Simulation summary

Within HSE06, orthorhombic BaNiPb2 in Cmcm is found to have a compression modulus of 49 GPa. orthorhombic Sr3PbH2 in Cmcm (on the lattice of Ca3PbH2) was studied in PBEsol, where its compression modulus equals 58 GPa. Within r2SCAN, 4H-silicon is found to have a compression modulus of 98 GPa. Experiment gives Si (Fd-3m) a bulk modulus of 97.8 GPa (single crystal, 293 K, from single-crystal elastic constants). KLi3S2 in R-3m was studied in MACE-MPA-0 (machine-learned potential), where its compression modulus equals 27 GPa. monoclinic AuSb3O6 in P2/m was studied in WC, where its compression modulus equals 89 GPa. trigonal NbPtSe2Te2 in P-3m1 was studied in rVV10, where its compression modulus equals 42 GPa. tetragonal Ta4Mn in I4/m was studied in HSE06, where its compression modulus equals 217 GPa. Within MACE-MPA-0 (machine-learned potential), rhombohedral ordered Cd0.5Hg0.25Zn0.25S in R3m is found to have a compression modulus of 53 GPa.